Calculated properties

formula  system  method  remark  result
InAlP₂ in the P-4m2 structure with 12.5% Sn occupancy of the Al sublattice (1.4×10²¹ cm⁻³)  ordered-alloy model without spin-orbit coupling, periodic arrangement of neutral dopant atoms, undoped bulk r2SCAN cell dimensions  TASK on r²SCAN geometries  not checked against measurements; other states lie between the host-like edges; the band edge that is followed isn't the host's outermost in this method; its carriers are neither clearly free nor bound  theoretical Δ(EC − EV) on doping for the host-like band edges -0.031 eV
reaction [Mn(H₂O)₆]²⁺ + C₁₀H₁₂N₂O₈⁴⁻ = [Mn(C₁₀H₁₂N₂O₈)(H₂O)]²⁻ + 5 H₂O in water  ligand, in any protonation state: ethylenediaminetetraacetate  PBE0-D3(BJ)/SMD//B3LYP-D4 with no outer waters  the same calculation in ωB97M-V/SMD missed its lab check; the method's mean absolute error on like measurements is 10.0 log units  lg K for complex formation at 25 °C 40.6
rhombohedral LaAlO₃  substitutional Mn impurity at the Al site (MnAl), lowest-energy configuration for each charge state  HSE  rough, as the host's stress is far from linear; the supercell may bias an open shell's anisotropy; not checked against measurements  shift of the defect formation energy on -1.5% hydrostatic volume change, q = +1, Fermi level pinned at the valence band maximum 17 meV; shift of the defect formation energy on +1.5% hydrostatic volume change, q = +1, Fermi level pinned at the valence band maximum -16 meV; ΔE_form (-2% biaxial strain, (001) plane, q = +1, EF at VBM) 58 meV; ΔE_form (+2% biaxial strain, (001) plane, q = +1, EF at VBM) 38 meV; E_form(ε = -1%) − E_form(ε = 0), uniaxial σ ∥ [100], q = +1, EF = EV, lowest-energy orientation 80 meV; E_form(ε = +1%) − E_form(ε = 0), uniaxial σ ∥ [100], q = +1, EF = EV, lowest-energy orientation 26 meV
O vacancy carrying 2 added H near the interface of an Al₂O₃ layer on As-terminated In₀.₅Ga₀.₅As(001)  in amorphous Al₂O₃, 1.0 Å from interface 1, where the upper (001) face of In₀.₅Ga₀.₅As, terminated by As, meets Al₂O₃  HSE  one site in one model; this method missed its lab check  a_iso (75As, atom with the most spin, q = -1) 212.0 MHz
amorphous phase of In-Ga-Zn-O with 4:1:1 cation stoichiometry  O atom (neighbours In at 2.10 Å (which has 5 O), In at 2.12 Å (6 O), In at 2.16 Å (6 O), In at 2.24 Å (6 O)), quenched, defect-free, sample ID 2, 1 eV broadening applied, energy calibrant: measured ZnO peak  r²SCAN with a full core hole  such values missed their lab check; a learned potential made the glass  O K-edge onset energy (σ = 0.25 Mb) 531.73 eV; normalized first moment of the O K-edge XAS spectrum over 528–548 eV 538.51 eV; photon energy of the 1st of 4 absorption maxima at the oxygen K edge 533.2 eV; energy of the 2nd of 4 maxima in the oxygen K-edge X-ray absorption spectrum 536.7 eV; O K-edge absorption peak energy (3rd of 4 peaks) 539.1 eV; O K-edge XAS peak position (4th of 4 peaks) 546.7 eV
S in place of one N atom in the top plane of the N-terminated ε-TaN(10-11) surface  -  RPBE on rescaled rev-vdW-DF2 geometries  the same calculation in rev-vdW-DF2 missed its lab check on pure metals  substitution energy (S taken from gaseous H2S minus H2, N returned to gaseous NH3 minus 3/2 H2) -0.98 eV; energy change on moving the impurity to this site from an equivalent site 4.8 Å below the surface -3.68 eV
Cl-for-Ni substitution at the coincidence-site-lattice interface of NiSi₂(111) and 3C-SiC(111), both Si-terminated  interfacial solute density of one atom per 1.13 nm², 9:13 surface cells in coincidence at 13.9°, SiC side strained by 2.9% and 2.9%  RPBE  the same calculation in r2SCAN missed its lab check; an idealized interface, with no sites tried inside the SiC; the conductor would break within itself first  change in Griffith work of interfacial separation per solute atom (Rice-Wang, negative if embrittling), solute on the NiSi₂ fracture surface -2.54 eV
wurtzite AlN  substitutional Sb impurity at the N site (SbN), M_tot = 0 μ_B at q = 0, M_tot = 1 μ_B at q = -1  HSE  such energies were too low in their lab check  vertical photoionisation energy for electron release from charge state -1 1.34 eV; Eem for hole capture at q = -1 (vertical, if radiative) 4.25 eV